DFT results

r2SCAN run on CsCoMnF6 (Imma, no. 74) finished: magnetic moment = 0.8 μB per atom
PBE run on TaCrN2 (Imm2, no. 44) finished: volume = 10 Å^3/atom
PBEsol run on PdPt3S3Te (Pm) finished: volume = 20 Å^3/atom
PBEsol run on Hg3Se2Te (P3m1, no. 156) finished: volume = 31 Å^3/atom